H-saturated diamond(100)-(2×1) dimer rows, one H per dimer atom, etch step H2O2(g) → H2O (near the surface, with no covalent bond to it) + O (on a further C and a further H), with the surface's C-H parted (the first reaction of H2O2 near the C-C back bond of (*C)2(*CH)CH), simulation cell with a 1.01 nm² cross-section parallel to the surface by r2SCAN+rVV10 (remark: its electronic state is in doubt) → zero-point correction to the activation barrier (from the adsorbed state) -0.10 eV, zero-point correction to the transition-state energy (relative to the separated reactants) -0.07 eV
surface reaction cyclo[CH2CH2CH2CH2CH2]* -> cyclo[CH2CH2CH2CH2CH]* + H* on the (110) face of tetragonal MoSi2, Mo/Si-terminated by r2SCAN+rVV10//rev-vdW-DF2 (remark: not checked against measurements) → reaction energy (each species adsorbed separately) 0.40 eV
amorphous In-Ga-Zn-O (In:Ga:Zn = 1:1:4), Zn atom (bonded to 4 O; 3.71 Å from the defect) at an O vacancy with one H 3.4 Å away (charge -1; as H on metal; the missing O was bonded to 1 Ga and 2 Zn; the metals nearest to the vacant site are Zn at 1.6 Å, Zn at 1.7 Å, Zn at 2.1 Å, Zn at 2.2 Å and Zn at 3.3 Å) by HSE06 on r2SCAN geometries (remark: such values missed their lab check; a learned potential made the glass; it may ionize in a larger cell; metals trap two of the electrons, and in HSE06 such forms are almost never as stable as charge +1; includes a lasting rearrangement of the glass) → quadrupole coupling C_Q of ⁶⁷Zn -23.5 MHz
antiparallel-stacked CaI2 bilayer (interlayer sliding, AbC AcB → AbC BaC), anion positions in capital letters, lowest atomic plane first by DFT (LDA) (remark: the same calculation in r2SCAN+rVV10 missed its lab check) → width of a shear domain wall (Frenkel-Kontorova model) 2.80 nm
polar orthorhombic (Pca21) Hf0.5Zr0.5O2 with Sn on 6.25% of the cation sites, epitaxially strained to the (001) plane of the polar phase at -2% biaxial strain, in its own lowest-energy orientation, single Hf15Zr15Sn2O64 SQS by DFT (LDA) (remark: not checked against measurements) → energy relative to the polar Pca21 film -23.3 meV per formula unit
amorphous In-Ga-Zn-O (In:Ga:Zn = 3:1:1), In atom (bonded to 6 O; 3.57 Å from the defect) at an O vacancy holding one H (charge +1; as H on metal; the missing O was bonded to 1 In and 2 Ga; nearest metals Ga at 1.9 Å, Ga at 2.2 Å, In at 2.8 Å, In at 3.4 Å and In at 3.5 Å) by HSE06 on r2SCAN geometries (remark: such values missed their lab check, which had only other elements; a learned potential made the glass) → quadrupole coupling C_Q of ¹¹⁵In 193 MHz
perovskite-type SrZrO3/BaZrO3 superlattice with (110) interfaces, alternating 1 and 1 cation layers, zero stress, space group P42/nmc, pseudocubic axes with a ≤ b by r2SCAN+rVV10 (remark: not checked against measurements) → lattice constant a 4.151 Å, lattice constant b 4.151 Å, lattice constant c 4.147 Å, volume per formula unit 71.45 Å³, mean bond angle at the anions that join octahedra 162.5 degrees
monoclinic HfO2 in P21/c, C on O's site next to Sc on Hf's site, charge +2, spin 1/2, on the O site with 3 Hf at a mean 2.08 Å, about C1 symmetry by hybrid DFT (HSE06) → net spin on all the C atoms 0.54 electrons, net spin on all the Hf atoms 0.17 electrons, net spin on all the O atoms 0.29 electrons, net spin on all the Sc atoms 0.00 electrons
bilayer WSSe with the S–S interface (Se–W–S/S–W–Se) and AbA BcB stacking, in-plane lattice strained -2% along both axes, site letters run upward, cations lowercase and anions uppercase by rev-vdW-DF2 (remark: not checked against measurements; sensitive to the choice of valence shells) → interlayer spacing between the facing atomic planes 3.035 Å
decomposition of surface-bound CH3OH to surface-bound CH3 and OH on aluminum-terminated Ni2Al3(10-11) by optB88-vdW//rev-vdW-DF2 (remark: not checked against measurements) → reaction energy (each species adsorbed separately) -2.35 eV
wurtzite GaN in P63mc, Li on Ga's site next to Mn on Ga's site, charge +1, spin 1/2, about Cs symmetry, nucleus: Ga with 4 N at 1.92 to 2.00 Å, 3.17 Å from the atom with the most spin, mean of 2 alike by r2SCAN on HSE06 geometries (remark: the ground state is unsure; may not be the lowest state of this charge; may be spin-contaminated) → quadrupole coupling eQVzz/h of ⁶⁹Ga 23.4 MHz, net spin on the atom (in its Voronoi cell) 0.012 electrons
amorphous In-Ga-Zn-O (In:Ga:Zn = 10:1:1), O atom (bonded to 3 In and 1 Ga; 3.94 Å from the defect) at interstitial H (charge +1; as a hydroxyl; nearest metals Zn at 2.5 Å, In at 2.8 Å, In at 2.9 Å, In at 2.9 Å and In at 3.0 Å) by DFT (r2SCAN) (remark: not checked against measurements; a learned potential made the glass; without the cell's charged background, about 0.2 eV higher per unit of positive charge; with the core hole its sign may differ) → initial-state O 1s binding-energy shift (relative to its element's mean in the defect-free film) 0.61 eV, initial-state O 1s binding-energy shift (relative to the same atom without the defect) 0.08 eV
rutile titanium dioxide, Os_Ti, charge 0, spin 1, about D2h symmetry, nucleus: Ti with 6 O at 1.91 to 2.00 Å, 3.59 Å from the atom with the most spin, mean of 4 alike by DD-PBE0 on HSE06 geometries → net spin on the atom (in its Voronoi cell) 0.022 electrons
amorphous In-Ga oxide (In:Ga = 3:1), O atom (neighbours Ga at 1.98 Å (which has 4 O), In at 2.15 Å (5 O), In at 2.22 Å (5 O), In at 2.27 Å (5 O); 2.7 Å from the defect) at an O vacancy (charge 0; the missing O was bonded to 4 In; nearest metals In at 1.5 Å, In at 2.2 Å, In at 2.2 Å, In at 2.5 Å and In at 3.7 Å) by r2SCAN with half a core hole (remark: such values missed their lab check; a learned potential made the glass) → shift of the onset of the O K-edge absorption (relative to the same atom without the defect) -0.87 eV, shift of the centroid of the O K-edge absorption (relative to the same atom without the defect) -0.17 eV
the reaction Si3H8* → SiH3SiHSiH3* + H* on Si-terminated Mo3Si(110) precovered with 3.0 CO per nm², 1.35 nm² cell by rev-vdW-DF2 (remark: this method missed its lab check on clean surfaces' barriers; an adsorbate has partly split) → reverse activation barrier from the separately adsorbed products 0.70 eV
amorphous gallium zinc oxide with an atomic Ga:Zn ratio of 5:1, Ga atom (bonded to 4 O; 3.04 Å from the defect) at an O vacancy with one H 2.2 Å away (charge -1; as H on metal; the missing O was bonded to 2 Ga and 1 Zn; the metals nearest to the vacant site are Ga at 1.6 Å, Ga at 1.7 Å, Zn at 2.4 Å, Ga at 3.0 Å and Ga at 3.1 Å) by DFT (r2SCAN) (remark: not checked against measurements; a learned potential made the glass; metals trap two of the electrons; without the cell's charged background, about 0.2 eV higher per unit of positive charge; with the core hole its sign may differ) → initial-state Ga 1s binding-energy shift (relative to its element's mean in the defect-free film) -0.08 eV, initial-state Ga 1s binding-energy shift (relative to the same atom without the defect) -0.15 eV
diamond cubic Si in Fd-3m, Au on Si's site next to S on Si's site, net spin 1 μB at charge 0 and 0 μB at charge -1 by HISS → mass-weighted displacement ΔQ between the charge states (0/-1) 2.17 amu^½ Å, largest displacement of an atom between the charge states (0/-1) 0.11 Å
amorphous indium zinc oxide with an atomic In:Zn ratio of 2:1, Zn atom (neighbours O at 1.97, 1.98, 2.03 and 2.04 Å; nearest metal Zn at 3.03 Å), non-defective cell, melt-quench realization 7 by DFT (r2SCAN) (remark: not checked against measurements; a learned potential made the glass) → initial-state Zn 1s binding-energy shift (relative to its element's mean in the defect-free film) -0.03 eV
the aqueous cleavage of the Si-Sb bond of SiF3-SbH2 (a cluster model of antimony-doped silicon) by water, 3 further explicit waters, in pure water, associative path by PBE0-D3(BJ)/SMD//B3LYP-D4 (remark: this method missed its lab check; the change with temperature is unreliable) → log10 of the Eyring rate per bond in s⁻¹ (80 °C, in pure water) 2.5, log10 of the Eyring rate per bond in s⁻¹ (160 °C, in pure water) 3.1
pristine bixbyite Y2O3(111) surface, reaction YCl3(PMe3)2* + 3 H* (on O) → Y vacancy holding 3 H + YCl3(PMe3)2(g) at a top Y atom (originally bonded to 5 O), simulation cell with a 1.94 nm² cross-section parallel to the surface by r2SCAN+rVV10 (remark: not checked against measurements; a state may be metastable) → desorption energy of the etch product 6.16 eV
one Hf atom on a free-standing octahedral (1T) HfSe2 monolayer missing one Se atom from the upper face and a nearest Se atom from the lower face, adsorbed state, 46-atom supercell of the sheet by HSE06+rVV10 on r2SCAN+rVV10 geometries (remark: the spin state depends on the k-mesh) → highest filled level relative to the vacuum (on the atom's side) -4.68 eV, lowest empty level relative to the vacuum (on the atom's side) -4.36 eV
aqueous conversion of [CeF3(OH)(H2O)3] (pentagonal bipyramidal, singlet) to [CeF3(OH)(H2O)2] (octahedral, singlet), reaction balanced with liquid water by LC-ωPBE-D3(BJ)/SMD//B3LYP-D4 with no outer waters (remark: not checked against measurements) → standard Gibbs energy change at 25 °C -11.3 kJ/mol
amorphous In-Ga-Zn-O (In:Ga:Zn = 1:2:1), O atom (neighbours Ga at 1.84 Å (which has 3 O), Ga at 1.88 Å (5 O), Zn at 2.01 Å (4 O), Zn at 2.49 Å (5 O); 4.88 Å from the defect) at an O vacancy holding one H (charge 0; as H on metal; the missing O was bonded to 1 In and 2 Ga; nearest metals Ga at 1.8 Å, Ga at 2.3 Å, Ga at 3.1 Å, In at 3.4 Å and Ga at 3.5 Å) by DFT (r2SCAN) (remark: a learned potential made the glass; this form is never the stable one in HSE06) → net s spin on the atom (in its PAW sphere) 0.009 electrons, net p spin on the atom (in its PAW sphere) 0.072 electrons
monoclinic gallium oxide, Sr_Ga, charge +2, spin 3/2, on the Ga site with 6 O at a mean 2.00 Å, about Cs symmetry, nucleus: Sr with 7 O at 2.33 to 2.76 Å, part of the defect, 2.38 Å from the atom with the most spin by hybrid DFT (HSE06) (remark: a lower, rearranged state exists; a state with opposed spins is lower; the ground state is unsure; the isotropic part lacks core polarization) → principal ⁸⁷Sr hyperfine value (smallest in size) -1.17 MHz, principal ⁸⁷Sr hyperfine value (middle in size) -2.33 MHz, principal ⁸⁷Sr hyperfine value (largest in size) -6.21 MHz